DFT results

LAK on r2SCAN geometries gives an O atom (bonded to 1 In, 1 Ga and 1 Zn at 1.83 to 2.10 Å) in amorphous InGaZnO4 (cooled at 3 K/ps) (defect-free, quenched sample 4) (remark: such values missed their lab check; a learned potential made the glass) a ¹⁷O quadrupole coupling C_Q (eQV_zz/h) of 3.16 MHz.